Computed values

Crystal	Symmetry	Functional	K$_0$ [GPa]
SrCa3O4	C2/m	r2SCAN	109
CsErO$_2$	P6$_3$/mmc, no. 194	r2SCAN	91
BeAs$_2$	I4$_1$22, no. 98	r²SCAN+rVV10	63
InSb$_3$Te$_6$	P2$_1$/m, no. 11	r²SCAN+rVV10	24
Dy6Ni2Ga	Immm	r2SCAN	62
Cd$_2$Ge$_2$As$_3$P	C2, no. 5	r²SCAN+rVV10	67
BiRhTe	P2$_1$3, no. 198	r²SCAN+rVV10	108
EuAl$_2$S$_4$	Cccm, no. 66	r2SCAN	41